DFT results

rev-vdW-DF2//r2SCAN+rVV10 run on amorphous Al2O3 with 7.2 OH per nm², reaction Si(nBu)(OH)3 → C4H11O3Si* + H* (by O-H scission; Si(nBu)(OH)3 = butyltrihydroxysilane), 1.11 nm² cell (remark: r2SCAN+rVV10 missed its lab check on barriers; crowded by its periodic images; one patch of a glass that a learned potential made; the slab has a lower form) finished: activation barrier (from the adsorbed state) = 0.58 eV, transition-state energy (relative to the separated reactants) = -1.28 eV
HSE06-D3(BJ)//r2SCAN+rVV10 run on methylated a-SiO2 slab modeling SiOCH, bearing 2.8 Si-CH3 groups and 1.4 OH groups per nm², reaction O-H* + SiMe3(NHSiMe3) → O-SiMe3* + SiMe3(NH2) (SiMe3(NHSiMe3) = hexamethyldisilazane), supercell area of 1.45 nm² (remark: r2SCAN+rVV10 missed its lab check on barriers; one patch of a glass that a learned potential made; the slab may have a lower form) finished: activation barrier (from the adsorbed state) = 0.84 eV, transition-state energy (relative to the separated reactants) = -0.29 eV
RPBE//r2SCAN+rVV10 run on H/Si(111) surface, H-covered everywhere but the reaction site, reaction B2H6(g) → BH3* + BH3(g) (dissociative adsorption) at two neighbouring top atoms (bare Si and bare Si), surface supercell of 1.15 nm² (remark: r2SCAN+rVV10 missed its lab check on barriers; a lower path may exist; the products lie above the transition state; the saddle covers only part of the step) finished: activation barrier (from the adsorbed state) = 0.22 eV, transition-state energy (relative to the separated reactants) = 0.35 eV, overall barrier (largest rise from any state to a later one, desorption included) = 0.85 eV
rev-vdW-DF2//r2SCAN+rVV10 run on a-HfO2 with a surface OH coverage of 6.7 per nm², reaction CH3O3S* + H2O → MeSO3H + OH* at a full inhibitor layer of methanesulfonic acid (bound by MeSO3H + OH* → CH3SO3* + H2O; 4.2 per nm²), supercell area of 1.19 nm² (remark: r2SCAN+rVV10 missed its lab check on layers' densities and losses; a higher saddle may lie on the way; one patch of a glass that a learned potential made) finished: activation barrier (from the adsorbed state) = 2.41 eV, transition-state energy (relative to the separated reactants) = 1.60 eV
HSE06-D3(BJ)//r2SCAN+rVV10 with a ωB97M-V cluster correction run on otherwise Cl-saturated Ge(001)(2×1), reaction PH3(g) → PH2* + H* (dissociative adsorption) at the two atoms of one dimer (bare Ge and bare Ge), surface supercell of 2.56 nm² (remark: r2SCAN+rVV10 missed its lab check on barriers) finished: activation barrier (from the adsorbed state) = 1.40 eV, transition-state energy (relative to the separated reactants) = -0.12 eV, reverse barrier = 1.70 eV
r2SCAN+rVV10 run on unrelaxed (coherent) Si0.5Ge0.5(001)-(2×1) layer with the in-plane lattice of Si, −2.0% strain, H-terminated surface, reaction SiCl2(g) + H* → SiHCl2* (insertion in a surface bond) at a surface Si atom, surface supercell of 2.36 nm² (remark: not checked against measurements; one random arrangement of the alloy) finished: activation barrier (from the adsorbed state) = 0.59 eV, transition-state energy (relative to the separated reactants) = -0.06 eV, reverse barrier = 1.97 eV, overall barrier (largest rise from any state to a later one) = 0.59 eV
HSE06-D3(BJ)//r2SCAN+rVV10 run on β-Si3N4(0001) surface with 6.0 OH groups and 6.0 NH groups per nm², etch step (*N)2(*NH)Si(OH) + HF(g) → (*N)2SiF(OH)···*NH2 (HF adding across the Si-N back bond (to *NH)), in-plane cell area of 1.50 nm² (remark: r2SCAN+rVV10 missed its lab check on barriers; the surface is metastable, as it has a lower form) finished: activation barrier (from the adsorbed state) = 1.22 eV, transition-state energy (relative to the separated reactants) = 0.69 eV, reverse barrier (from an intermediate) = 0.18 eV
optB88-vdW//r2SCAN+rVV10 run on a-Si2N2O with NH2, OH and NH surface densities of 1.7, 3.4 and 3.4 nm⁻², reaction BuSH → SBu* + H* (by S-H scission, opening one of the surface's Si-N bonds; BuSH = butanethiol), supercell area of 1.18 nm² (remark: r2SCAN+rVV10 missed its lab check on barriers; its edge-sharing tetrahedra may be unusually reactive; one patch of a glass that a learned potential made; the slab has a lower form) finished: activation barrier (from the adsorbed state) = 1.41 eV, transition-state energy (relative to the separated reactants) = 0.56 eV